Task: estimate the DFT-HSE06 result for Al5CoNi4 [P4/mmm] (remark: doubtful: it includes the strain energy of another functional's geometry).
Answer: E_f -0.68 eV/atom

Task: estimate the DFT-PBEsol result for Bi3RbCs [Fmmm].
Answer: E_f -0.29 eV/atom

Q: What does BLYP give for GaCuSi2O6 [R3] ((0001)-plane biaxial strain: +2%, cell clamped out of plane)?
A: The strain energy E_s is 11.03 meV per atom and the mean in-plane normal stress in the tension-positive convention is 8.627 GPa.

Task: estimate the DFT-HSE06 result for MoCu2Al [P4/mmm].
Answer: computed energy band gap 0.00 eV

Q: What does TM give for B19 VPt [Pmma] (+3.6% uniaxial strain along [100])?
A: The Fermi-surface average of v_F is 3.042 10⁵ m/s, the strain energy E_s is 22.70 meV per atom and the uniaxial normal stress (compression negative) is 13.34 GPa.

Task: estimate the DFT-HSE06 result for Mg6S5Se [C2/m].
Answer: atomic volume 17.9 Å^3/atom

Task: estimate the rev-vdW-DF2 result for MgHgSe2 [Pmmn] (remark: doubtful).
Answer: RI at 589 nm 3.031 and absorption index k at 589 nm 1.926

Task: estimate the SevenNet-l3i5 (machine-learned potential) result for Y2GeC [P6_3/mmc].
Answer: E_f -0.52 eV/atom

Task: estimate the PBEsol+DMFT result for V5BaO8 [P4/m] (same cell size and shape as BaNb5O8).
Answer: largest long-lived d-shell local moment in the paramagnetic state 0.495 μ_B, largest equal-time local magnetic moment of any d shell 1.753 μ_B and m*/m_band 1.659

Q: What does DFT-r2SCAN give for InHf2N [R-3m] (+2% strain applied along the [11-20] axis)?
A: The computed energy band gap is 0.00 eV.

Task: estimate the DFT-HSE06 result for SrB2MnO6 [R-3] (parallel (FM) spin order).
Answer: magnetization M 0.30 μB/atom

Task: estimate the WC result for Pd2Ge [P6_3/mmc].
Answer: D(E) averaged from about 0.2 eV below to about 0.2 eV above E_F 0.543 states/eV per atom

Task: estimate the DFT (LDA) result for Hf5Zn [P4/mmm] (remark: doubtful: it includes the strain energy of another functional's geometry).
Answer: E_f -0.05 eV/atom

Q: What does DFT-PBEsol give for Al5CuMn4 [P4/mmm]?
A: The E_f is -0.24 eV/atom.

Q: What does DFT-HSE06 give for IrHf5 [C2/m]?
A: The atomic volume is 20.9 Å^3/atom.

Task: estimate the DFT-PBEsol result for PdMg2O4 [Cmmm].
Answer: E_f -1.88 eV/atom